PET-OMat-S (machine-learned potential) run on CaYAuAg [F-43m, #216], neutral Ca vacancy, 32-atom cell, from the pure elements finished: formation energy = 1.94 eV
HISS run on Zr8N3O2 [C2/m, #12], (110) surface plane, 5.5 Å film finished: calculated energy gap = 0.00 eV
GGA-PBEsol run on Ca2Cu3Ga [P63/mmc, #194], (10-10) surface plane, 9.2 Å film finished: surface energy per unit area = 0.84 J m⁻²
HSE06 hybrid DFT run on TiW [Pmmn, #59], neutral W vacancy (next to 8 Ti and 6 W), 32-atom cell, Ti-rich (remark: doubtful: it includes the strain energy of another functional's geometry) finished: formation energy = 5.35 eV
GGA-PBEsol run on Pt4Pd5Zn [Pmmm, #47] finished: lowest q = 0 optical phonon frequency ν_opt (minus sign if imaginary) = 31.03 cm-1
HSE06 hybrid DFT run on silver aluminum disulfide [Pna21, #33], (100) surface plane, 13.2 Å film finished: surface energy per unit area = 0.49 J m⁻²
WC run on LaAuGaAl2 [Imm2, #44], (100) surface plane, 6.5 Å film (remark: doubtful: it includes the strain energy of another functional's geometry) finished: surface energy per unit area = 1.36 J m⁻²
HISS run on BaSr4Zn [P4/mmm, #123], (110) surface plane, 8.5 Å film finished: WF = 2.56 eV